First-principles data

Crystal	System	Method	Remark	Result
OH on CH/Ir(111) at a precoverage of 7.8 CH/nm²	surface cell area 1.03 nm²	rev-vdW-DF2	this method missed its lab check on clean surfaces	formation energy referenced to gas-phase H₂O and H₂ 0.23 eV; change in E_ads with respect to the pristine surface (positive = less strongly bound) 0.03 eV
atomic Al adsorbed on Al-terminated θ-CuAl2(001) precovered with 10.9 Al per nm²	surface cell area 1.46 nm²	r2SCAN+rVV10//rev-vdW-DF2	the same calculation in rev-vdW-DF2 missed its lab check on clean surfaces; an adsorbed state may be short-lived	ΔEf (reference: Al(s)) 0.00 eV; change in E_ads with respect to the pristine surface (positive = less strongly bound) -0.16 eV
adsorbed Mo(CH₂CCH₂) on Mo(111)	-	optB88-vdW//rev-vdW-DF2	the same calculation in rev-vdW-DF2 missed its lab check	energy of formation from Mo(s), CH₄(g) and H₂(g) 2.11 eV
CH₂OH on EtCp-precovered Ru(0001) (1.3 EtCp/nm²)	surface cell area 1.59 nm²	rev-vdW-DF2	this method missed its lab check on clean surfaces	formation energy (gas-phase references: CH₄, H₂O, H₂) 0.85 eV
AlH(CH3)2Cl adsorbed on Al-terminated Al3Ta(110)	-	RPBE//rev-vdW-DF2	the same calculation in rev-vdW-DF2 missed its lab check	reaction energy to form it from solid aluminum and gaseous CH₄, HCl and H₂ -0.53 eV
an O vacancy in amorphous In-Zn oxide (In:Zn = 5:1)	mean over sites, Fermi level at the conduction band minimum, against ½O2	r²SCAN	a learned potential made the glass; not checked against measurements	E^f (q = +2) 1.96 eV
SiC* on Si-terminated t-WSi₂(112)	-	optB88-vdW//rev-vdW-DF2	the same calculation in rev-vdW-DF2 missed its lab check; the surface itself rearranges	formation energy (gas-phase references: CH₄, SiH₄, H₂) 1.34 eV
Co(CO)2(NO) adsorbed on Co/Si-terminated CoSi(100)	-	optB88-vdW//rev-vdW-DF2	the same calculation in rev-vdW-DF2 missed its lab check; some starts fell apart, so it may be short-lived	formation energy (reference states: Co(s), CH₄(g), H₂O(g), NH₃(g), H₂(g)) 3.73 eV
F interstitial in amorphous Ga-Zn-O (Ga:Zn = 1:1)	fluoride site at q = -1, F–Zn bond lengths 2.03 and 2.05 Å, Fermi level at the CBM, referenced to ½F₂	r²SCAN	a learned potential made the glass; not checked against measurements; one site in one model	E^f (q = -1) -3.52 eV
F_O in amorphous In-Ga-Zn-O (In:Ga:Zn = 1:3:2)	host O site with Ga/In/In/Zn neighbours originally at 1.85/2.06/2.12/2.47 Å, EF at CB minimum, w.r.t. ½F₂ and ½O₂	HISS	a learned potential made the glass; not checked against measurements; one site in one model; the ion has left its site, so it's more like an interstitial near a neutral vacancy	E^f (q = -1) 0.44 eV
F_O in amorphous In-Ga-Zn-O (In:Ga:Zn = 1:4:1)	relative to half a molecule each of F₂ and O₂, electron chemical potential at the CBM, O site originally bonded to Ga at 1.83, 1.87 and 1.97 Å	DD-PBE0	a learned potential made the glass; not checked against measurements; one site in one model; the ion has left its site, so it's more like an interstitial near a neutral vacancy	E^f (q = -1) 0.33 eV
an interstitial O2 molecule in amorphous In-Ga-Zn oxide (In:Ga:Zn = 1:1:4)	at a site beside a void where it rests at charge 0 as a triplet O2 molecule, with O bonded to Zn at 2.41 Å, and O bonded to Zn at 2.22 Å, Fermi level at the conduction band minimum, against O2 gas	r²SCAN	a learned potential made the glass; not checked against measurements, and a related check on crystals missed; without dispersion; one site in one model	E^f (q = 0) 0.23 eV; E^f (q = -1) -0.29 eV; E^f (q = -2) -0.08 eV
adsorbed SiCH₃ on Ni(111)	-	optB88-vdW//rev-vdW-DF2	the same calculation in rev-vdW-DF2 missed its lab check	formation energy (gas-phase references: CH₄, SiH₄, H₂) -1.10 eV
doubly H-occupied O vacancy in amorphous indium zinc oxide (In/Zn = 1/3)	site average, EF at the conduction-band edge, referenced to ½O₂ and ½H₂	HISS	a learned potential made the glass; not checked against measurements	E^f (q = +2) 3.00 eV; E^f (q = 0) 3.94 eV
Ta(HN(CH3)2)(N(CH3)2)3N adsorbed on N-terminated ε-TaN(10-11)	-	RPBE//rev-vdW-DF2	the same calculation in rev-vdW-DF2 missed its lab check	reaction energy to form it from solid tantalum and gaseous CH₄, NH₃ and H₂ 7.28 eV
NiF adsorbed on the (010) surface of NiSi with mixed Ni/Si termination (lattice parameters b < a < c)	-	r2SCAN+rVV10//rev-vdW-DF2	the same calculation in rev-vdW-DF2 missed its lab check	energy of formation from Ni(s), HF(g) and H₂(g) -0.88 eV